Calculated properties

Formula; Symmetry; System; Theory; Remark; Result
In₂SeTe (GaSe structure) bilayer, layers ordered Te-In-In-Se then Se-In-In-Te going up, under AbbA BccB → AbbA CaaC sliding; -; anion positions in capital letters, lowest atomic plane first; optB86b-vdW; "the same calculation in r2SCAN+rVV10 missed its lab check; sensitive to the choice of valence shells"; Frenkel–Kontorova soliton width for a shear wall 3.01 nm
O vacancy–NH complex near the amorphous SiO₂/amorphous InGaZnO₄ interface (model 2); -; 1.3 Å from interface 2 on the amorphous InGaZnO₄ side; hybrid DFT (HSE06); "one site in one model; the passivant doesn't stay bonded at the defect"; M_tot (spin) for charge state +6 0.00 μB
the reaction Al(CH3)2(Cp)* → Al(CH3)(Cp)* + CH3* on Al/Ir-terminated IrAl(110); -; -; r2SCAN+rVV10//rev-vdW-DF2; "the same calculation in rev-vdW-DF2 missed its lab check; an adsorbate's ring lies on the surface, and has nearly left its metal; close to its periodic image, so may depend on the cell's size"; energy barrier for the surface reaction from the adsorbed initial state 0.25 eV
MoP (molybdenum monophosphide); P6̄m2; freestanding 0.84 nm (101̄0) film, non-symmetric slab, 6 layers of atoms, phosphorus-terminated upper face decorated with ordered oxygen adatoms at an areal density of 9.7 nm⁻²; PBEsol on rescaled r2SCAN geometries; this method missed its lab check on elements' work functions; work function Φ averaged over both faces 5.60 eV